[ωB97X-D3(BJ)] gaseous LaH3⁺, doublet, rearranged, cation of: lanthanum trihydride: d_min(La–H) = 2.042 Å